First-principles data

Q: What does HSE06 give for tetragonal VRbO2 [I-42d, tetragonal]?
A: The calculated least direct gap is 1.82 eV.

Task: estimate the HSE06 result for spinel MgRh2O4 [Fd-3m].
Answer: calculated least direct gap 3.12 eV